formula & symmetry & case & theory & remark & result \\
\hline
amorphous oxide with a metal composition of In:Ga:Zn = 4:1:1 & - & O atom (bonded to 4 In; 3.46 Å from the defect) at interstitial H (charge -1; as a hydroxyl; nearest metals Ga at 2.4 Å, In at 2.6 Å, In at 2.7 Å, In at 2.8 Å and In at 3.2 Å) & HSE06 on r²SCAN geometries & such values missed their lab check; a learned potential made the glass; metals trap two of the electrons, and in HSE06 such forms are almost never as stable as charge +1; includes a lasting rearrangement of the glass & quadrupole coupling C_Q of ¹⁷O -1.24 MHz \\
free pair of neutral potassium and yttrium atoms & - & lowest electronic state found, relative to the separate atoms & scalar-relativistic LDA & not checked against measurements & interaction energy (1.2 Å apart) 62.95 eV; interaction energy (1.3 Å apart) 43.67 eV; interaction energy (1.4 Å apart) 30.52 eV; interaction energy (1.5 Å apart) 21.37 eV; interaction energy (1.6 Å apart) 14.90 eV; interaction energy (1.8 Å apart) 7.114 eV \\
clean (110) surface of tungsten & - & reaction HfCp(NMe2)3 → C11H22HfN3* + H* (by C-H scission; HfCp(NMe2)3 = (cyclopentadienyl)tris(dimethylamido)hafnium) at a full inhibitor layer of 1-hexyne (bound by BuCCH → C6H9* + ½ H2; 5.4 per nm²), 1.48 nm² cell, gas at 10 Pa & transition-state theory on r²SCAN+rVV10 & not checked against measurements; from a constrained structure, not a true saddle; the final products' energy is unknown; with estimated vibrations & log10 of the net rate per site in s⁻¹, ignoring competing reactions (150 °C) -59.5; log10 of the net rate per site in s⁻¹, ignoring competing reactions (250 °C) -49.5; log10 of the net rate per site in s⁻¹, ignoring competing reactions (350 °C) -42.7 \\
Ir(hfac)(CO)2* → Ir(CO)2* + hfac* on the Ir(211) surface & - & hfac: hexafluoroacetylacetonate & r²SCAN+rVV10//rev-vdW-DF2 & the same calculation in rev-vdW-DF2 missed its lab check & activation barrier from the adsorbed reactant 0.34 eV; energy of the transition state relative to the gas-phase reactant -4.67 eV \\
CO(a) → C(a) + O(a) step on a Mo3Si(110) slab with Si termination & - & - & harmonic transition-state theory on rev-vdW-DF2 & this method missed its lab check on barriers; a much lower path may exist & log10 of the forward rate constant in s⁻¹ (200 °C) -8.8; log10 of the forward rate constant in s⁻¹ (300 °C) -5.2; log10 of the forward rate constant in s⁻¹ (400 °C) -2.6; log10 of the backward rate constant in s⁻¹ (300 °C, per site at unit coverages) 1.4; log10 of the reaction probability per collision from the gas (300 °C) -6.7 \\
amorphous oxide with a metal composition of In:Ga:Zn = 10:1:1 & - & In atom (bonded to 5 O; 3.79 Å from the defect) at an O vacancy (charge +2; the missing O was bonded to 4 In; nearest metals In at 2.1 Å, In at 2.3 Å, In at 2.7 Å, In at 2.9 Å and In at 3.2 Å) & r2SCAN & such values missed their lab check, which had only other elements; a learned potential made the glass & quadrupole coupling C_Q of ¹¹⁵In 316 MHz; field-gradient asymmetry η 0.07 \\
gaseous Co(O)H2 & - & name: dihydridooxocobalt & r²SCAN-D4//ωB97X-D3(BJ) & not checked against measurements; a species has a lower, rearranged form; a ground state's spin is unsure; the neutral has a lower form & adiabatic electron affinity 2.34 eV \\
rutile TiO2 with 1 Sn for Ti in 8 formula units & - & (001) film at +2% biaxial strain, space group P1, the ideal rutile cell's axes a ≤ b & PBEsol on r²SCAN+rVV10 geometries & not checked against measurements & mean Born effective charge of O along a -2.76 e; mean Born effective charge of O along b -2.77 e; mean Born effective charge of O along c -3.53 e \\
free pair of neutral vanadium and cobalt atoms & - & lowest electronic state found, relative to the separate atoms & scalar-relativistic r²SCAN & not checked against measurements; r2SCAN's free V atom has a configuration that isn't the lowest in CCSD(T); r2SCAN's free Co atom has a configuration that isn't the lowest in CCSD(T) & interaction energy (1.4 Å apart) 2.448 eV; interaction energy (1.5 Å apart) 0.185 eV; interaction energy (1.6 Å apart) -0.881 eV; interaction energy (1.8 Å apart) -1.540 eV \\
dissociative electron attachment to gas-phase SiH2FI yielding SiH2F⁻ + I & - & - & ωB97M-V//ωB97X-D3(BJ) & not checked against measurements & thermochemical threshold energy at 0 K 1.72 eV \\
Si-I & - & Al at a substitutional site (Al_Si), charge -1, Td symmetry, atom: the defect's Al, with 4 Si as neighbours & r2SCAN & - & single-atom (Einstein) wavenumber (stiffest axis, with all other atoms held) 345 cm-1; single-atom (Einstein) wavenumber (middle axis, with all other atoms held) 345 cm-1; single-atom (Einstein) wavenumber (softest axis, with all other atoms held) 341 cm-1; single-atom (Einstein) wavenumber (stiffest axis, with all other atoms held, 64-site cell, one k-point) 352 cm-1 \\
Rh(111) with a terrace Cl coverage of 6.0 nm⁻² & - & etch step *RhCl + *Cl → RhCl2(g) (the Rh is an adatom, and takes Cl from the terrace), 0.99 nm² cell & r²SCAN+rVV10 & not checked against measurements; another form of the site takes a further ligand with no barrier; its electronic state is in doubt; other bonds change too; r2SCAN+rVV10's magnetism here may be an artefact & reaction energy (to the adsorbed products, before desorption) -0.13 eV \\
wurtzite AlN & - & Al-site Pd (Pd_Al), neutral, 3 unpaired electrons, 1e20 defects/cm³, averaged over directions & r²SCAN + T-matrix and Boltzmann transport & this method missed its lab check; leaves out scattering by the defect's spin or reorientation & lattice thermal conductivity at 200 K 179 W/(m K); lattice thermal conductivity at 400 K 107 W/(m K); lattice thermal conductivity at 600 K 77.5 W/(m K) \\
sublimation Al2(C12H26N2O2)2(Me)2(s) → Al2(C12H26N2O2)2(Me)2(g) (C12H26N2O2 has SMILES CN(C)CCN(CC(C)(C)[O-])CC(C)(C)[O-]) & - & molecular crystal, space group P21/c, 2 formula units per primitive cell & r²SCAN+rVV10//rev-vdW-DF2 & the same calculation in rev-vdW-DF2 missed its lab check on differences between like compounds & static sublimation energy (no vibrations) 189.1 kJ/mol; sublimation enthalpy at 298 K (estimated as the static energy minus 2RT) 184.1 kJ/mol \\
gas-phase ion-pair formation e⁻ + Ni(vtms)(CO)2 → Ni(vtms)(CO)⁻ + CO⁺ + e⁻ & - & vtms: vinyltrimethylsilane & B2GP-PLYP-D3(BJ)//ωB97X-D3(BJ) & not checked against measurements; the double hybrid and the other functionals disagree; spin-contaminated & thermochemical threshold energy at 0 K 16.90 eV \\
fcc Al(111) after random deposition of 8.1 C atoms per nm² and a subsequent anneal & - & mean of 2 samples, 111 Å² surface cell & r2SCAN & - & mean Al-C bond length between added atoms and the substrate 2.02 Å \\
the reaction C2H6* → 2 CH3* on Cu(111) & - & - & rev-vdW-DF2 & not checked against measurements & reaction energy (each species adsorbed separately) 1.14 eV \\
amorphous InGaZnO4 & - & O atom (bonded to 1 In, 1 Ga and 2 Zn; 3.37 Å from the defect) at an O vacancy (charge 0; the missing O was bonded to 1 In, 1 Ga and 1 Zn; nearest metals In at 1.4 Å, Ga at 1.6 Å, Zn at 2.3 Å, Zn at 2.8 Å and Zn at 3.0 Å) & HSE06 on r²SCAN geometries & such values missed their lab check; a learned potential made the glass & quadrupole coupling C_Q of ¹⁷O -1.48 MHz \\
the reaction SiFI3* → SiI3* + F* on Si-terminated IrSi(011) (axes b < a < c) & - & - & optB88-vdW//rev-vdW-DF2 & the same calculation in rev-vdW-DF2 missed its lab check; the path may rise further; only an estimate, as no saddle converged & activation barrier from the adsorbed reactant 0.21 eV; energy of the transition state relative to the gas-phase reactant -0.70 eV \\
amorphous oxide with a metal composition of In:Ga:Zn = 4:2:3 & - & In atom (neighbours O at 2.10, 2.19, 2.28, 2.32 and 2.42 Å; H at 1.77 Å; nearest metal Ga at 3.10 Å; 1.77 Å from the defect) at interstitial H (charge -1; as H on metal; nearest metals In at 1.8 Å, In at 2.2 Å, Zn at 2.4 Å, In at 2.5 Å and In at 3.1 Å) & r2SCAN & such values missed their lab check, which had only other elements; a learned potential made the glass; usually not the lowest form at this charge & quadrupole coupling C_Q of ¹¹⁵In -388 MHz; field-gradient asymmetry η 0.25 \\
free pair of neutral arsenic and barium atoms & - & lowest electronic state found & scalar-relativistic r²SCAN & - & highest occupied orbital energy (0.7 Å apart) -2.10 eV; highest occupied orbital energy (0.8 Å apart) -3.00 eV; highest occupied orbital energy (0.9 Å apart) -2.86 eV; highest occupied orbital energy (1 Å apart) -2.70 eV; highest occupied orbital energy (1.1 Å apart) -2.38 eV; highest occupied orbital energy (1.2 Å apart) -2.07 eV \\
amorphous SiO2 with 4.1 OH per nm² & - & reaction O-H* + SiPh(OMe)3 → O-SiPh(OMe)2* + MeOH (SiPh(OMe)3 = trimethoxy(phenyl)silane), 1.45 nm² cell, gas at 10 Pa & transition-state theory on rev-vdW-DF2//r²SCAN+rVV10 & this method missed its lab check on sticking probabilities; one patch of a glass that a learned potential made; the slab has a lower form & Arrhenius activation energy of the reaction from the adsorbed state (250 °C) 1.27 eV; log10 of the rate constant of the reaction from the adsorbed state in s⁻¹ (250 °C) -1.4; log10 of the reverse rate constant in s⁻¹ (250 °C) -1.0; log10 of the reaction probability per collision (250 °C) -9.2 \\
Al2Ca & Fd-3m & N at an interstitial site (N_i) & PBEsol & not checked against measurements & formation energy relative to that of N's most stable site (extreme Al-rich limit, where a native defect costs no energy) 0.00 eV; formation energy relative to that of N's most stable site (extreme Ca-rich limit, where a native defect costs no energy) 0.00 eV; formation energy relative to that of N's most stable site (chemical potentials midway between their two extremes) 0.00 eV \\
one Cd atom on free-standing pristine hexagonal bilayer SiO2 & - & - & rev-vdW-DF2 on r²SCAN+rVV10 geometries & not checked against measurements & barrier to pass through the sheet from where it lands 1.68 eV \\